Calculated properties

Compound & Symmetry & Case & Method & Remark & Result \\
\hline
gaseous Os(OH)3⁻ & - & singlet, anion of: trihydroxoosmium & B2GP-PLYP-D3(BJ)//ωB97X-D3(BJ) & a ground state's spin is unsure & electronic energy of the triplet state with respect to the singlet state 0.28 eV; electronic energy difference E(quintet) − E(singlet) 0.56 eV \\
pristine Ru(0001) & - & reaction Ta(NMe2)5 → Ta(NMe2)4* + NMe2* (Ta(NMe2)5 = pentakis(dimethylamido)tantalum) at a full inhibitor layer of (dimethylamino)trimethylsilane (bound by SiMe3(NMe2) → SiC5H14N* + ½ H2; 1.9 per nm²), 1.57 nm² of surface per supercell & optB88-vdW//r²SCAN+rVV10 & not checked against measurements; a product has no bond to the surface, and might desorb; the inhibitors move aside, over an unknown barrier & ΔE, separated reactants → adsorbed products 0.07 eV \\
polar orthorhombic (Pca21) HfO2 with La on 12.5% of the cation sites and compensating vacancies on 3.12% of the O sites, with the dopants clustered on neighbouring sites & - & stress-free, Hf28La4O62 cell, single domain, axis 1 the long one and 3 along the polarization as counted from fluorite & DFT (LDA) & not checked against measurements; the polar phase is strongly distorted & stiffness tensor element c11 335 GPa; stiffness tensor element c22 332 GPa; stiffness tensor element c33 390 GPa; stiffness tensor element c23 145 GPa; stiffness tensor element c13 141 GPa; stiffness tensor element c12 126 GPa \\
gaseous Bi(vinyl)2 & - & name: divinylbismuth & ωB97M-V//ωB97X-D3(BJ) & not checked against measurements & IE_v 7.01 eV; adiabatic ionisation energy 6.99 eV; vertical electron affinity 1.12 eV; adiabatic electron affinity 1.24 eV; anion vertical electron detachment energy (VEDE) 1.24 eV \\
InGaZnO₄ & P2/m & platinum at the gallium position (PtGa), Ga and Zn ordered in rows, charge +2, spin 1/2, about C1 symmetry, nucleus: Ga with 5 O at 1.85 to 2.17 Å, 3.42 Å from the atom with the most spin & DD-PBE0 on HSE06 geometries & the isotropic part lacks core polarization & Fermi contact term for ⁶⁹Ga 18.3 MHz; axial hyperfine coupling constant b of ⁶⁹Ga (with A∥ = a + 2b) 5.87 MHz \\
TaN & P-6m2 & H trapped at a vacancy of N, H next to 6 Ta and 2 N & PBEsol on rescaled r²SCAN geometries & not checked against measurements & ZPE-uncorrected E_bind(H_i–vacancy) with attraction taken as positive 0.61 eV; energy released when the vacancy captures an interstitial H atom (positive if exothermic, with r²SCAN zero-point correction) 0.82 eV \\
F segregant at the N-terminated Cu(111)/TiN(111) coincidence interface & - & area per solute 0.66 nm², supercell with 4:3 surface cells, rotation angle 30°, in-plane strains in TiN of -2.4% and -2.4% & RPBE & not checked against measurements; an idealized interface, with no sites tried inside the TiN & min E_seg vs. substitutional solute in bulk Cu (E_seg < 0: segregation favored) -0.81 eV \\
hydroxylated monoclinic ZrO2(001), with 7.5 bridging OH per nm² & - & O atom (in ClMoO2; bonded to Mo) of the adsorbed product of the step O-H* + MoO2Cl2 → O-MoO2Cl* + HCl, coverage 0.93 per nm² & HSE06 ΔSCF on r²SCAN+rVV10 geometries & its lab check passed, but had no case like this; the product may have lower forms & E_B(O 1s) (adsorbate-free surface E_vac = 0, calibrated to one experimental line) 535.72 eV; O 1s relative binding energy (substrate line set to zero) 0.68 eV \\
SiH₄ on clean monoclinic HfO₂(-111) & - & 0.76 intact molecules per nm² & RPA@PBEsol//r²SCAN+rVV10 & not checked against measurements; at best metastable, as a reacted form is lower in r2SCAN+rVV10 & adsorption energy E_ads (negative = exothermic) -0.53 eV \\
HfO₂/Ge(001) & - & Ge atom (bonded to 1 O at 1.76 Å and 3 Ge at 2.46 to 2.48 Å; 0.6 Å into the Ge from the interface) in a stack & DFT-HSE06 & one small model of the interface & IAO partial charge on Ge in the ground state 0.52 e \\
splitting of the Si–N linkage of Si(NH₂)₃-NH₂ (a molecular model of silicon nitride) by a pair of HF molecules in aqueous media & - & 3 additional explicit water molecules, 1 M preassociated etchant, associative pathway & ωB97M-V/SMD//B3LYP-D4 & this method missed its lab check & product-complex free energy at 25 °C, referenced to the free reactants -119.2 kJ/mol \\
reaction Cu(Me-amd)* + O* → Cu(CH3NC(CH3)NCH2)* + OH* on Cu(111) & - & Me-amd: N,N'-dimethylacetamidinate & rev-vdW-DF2 & this method puts whole depositions too far uphill & surface reaction energy ΔE, each adsorbate in its own cell 0.03 eV \\